Computed values

PBE gives rhombohedral magnesium zinc oxide (MgZnO2) [R3m] a heat of formation of -2.03 eV/atom.

PBEsol predicts that triclinic NaH2Sb3O9 [P-1] has a heat of formation of -1.32 eV/atom.

MACE-MPA-0 (machine-learned potential) predicts that cubic potassium rhenium sulfide (KRe2S6) [Fd-3m] has a heat of formation of -0.26 eV/atom.

PET-MAD-S 1.6 (machine-learned potential) gives orthorhombic ScB5As6 [Amm2] (remark: doubtful: it includes the strain energy of another functional's geometry) a heat of formation of 0.42 eV/atom.